First-principles data

ordered Cs₀.₅Rb₀.₅Cl (space group P4/mmm, No. 123) by PET-MAD-S 1.6+D3(BJ) (machine-learned potential) => shear modulus (Hill average) 11.14 GPa, Young's modulus (Hill average) 28.06 GPa, elastic constant C11 41.54 GPa, elastic constant C12 8.63 GPa, elastic constant C13 8.15 GPa, elastic constant C33 41.92 GPa
Ca₂Ni₃P₄ (space group P4̄m2, No. 115) by PET-OMat-S (machine-learned potential) => shear modulus (Hill average) 66.80 GPa, Young's modulus (Hill average) 165.6 GPa, elastic constant C11 190.6 GPa, elastic constant C12 54.84 GPa, elastic constant C13 67.01 GPa, elastic constant C33 193.3 GPa
RbCsMgCl₄ (space group I4mm, No. 107) by PET-OMat-S (machine-learned potential) => shear modulus (Hill average) 8.96 GPa, Young's modulus (Hill average) 23.10 GPa, elastic constant C11 34.92 GPa, elastic constant C12 10.19 GPa, elastic constant C13 10.50 GPa, elastic constant C33 32.29 GPa
ordered Cd₀.₇₅Hg₀.₂₅S₀.₅Te₀.₅ (space group P3m1, No. 156) by Stillinger-Weber (force field) => shear modulus (Hill average) 23.59 GPa, Young's modulus (Hill average) 60.88 GPa, elastic constant C11 76.19 GPa, elastic constant C12 31.45 GPa, elastic constant C13 32.31 GPa, elastic constant C33 92.89 GPa
LaMg2Cu2 (space group I4/mmm) by MACE-MPA-0 (machine-learned potential) => shear modulus (Hill average) 13.16 GPa, Young's modulus (Hill average) 36.11 GPa, elastic constant C11 52.53 GPa, elastic constant C12 48.28 GPa, elastic constant C13 37.30 GPa, elastic constant C33 72.50 GPa
Ga3AlInBi3Sb2 (space group P1) by PET-OMat-S (machine-learned potential) => shear modulus (Hill average) 20.83 GPa, Young's modulus (Hill average) 52.57 GPa, highest zone-centre vibration of the computed cell 274.2 cm⁻¹, energy of mixing from Ga3Al2Bi3Sb2 and Ga3In2Bi3Sb2 in the C2 structure 1.868 meV/atom, Poisson's ratio (Hill average) 0.262, longitudinal speed of sound in a polycrystal 3.261 km/s
Ta2CrMn (space group P4/mmm) by SevenNet-0 (machine-learned potential) => shear modulus (Hill average) 33.97 GPa, Young's modulus (Hill average) 97.33 GPa, elastic constant C11 366.3 GPa, elastic constant C12 178.9 GPa, elastic constant C13 178.4 GPa, elastic constant C33 363.9 GPa
Ba₂Ag (space group I4/mcm, No. 140) by PET-OMat-S (machine-learned potential) => shear modulus (Hill average) 7.14 GPa, Young's modulus (Hill average) 18.08 GPa, elastic constant C11 25.91 GPa, elastic constant C12 9.48 GPa, elastic constant C13 5.37 GPa, elastic constant C33 24.25 GPa